Compound & Symmetry & System & Theory & Remark & Result \\
\hline
Cu & Fm-3m & Co-H pair (Co on Cu's site and interstitial H), 108-site supercell, 1.63 Å apart, sharing 3 host neighbours, H beside 3 Cu & r2SCAN & the functionals find different magnetic states; a lower filling of the d orbitals may be missing & Co magnetic moment 1.77 μ_B; H magnetic moment 0.00 μ_B \\
rhodium metal (Rh) & Fm-3m, cubic & foreign Co atom on the (111) crystal face, unreconstructed stepped (332) surface, 12.3 Å wide terraces, close-packed B steps with triangular microfacets, one step-edge Rh replaced by Co every 8.0 Å along the edge & RPBE on rescaled PBEsol geometries & - & Co magnetic moment 2.0 μ_B \\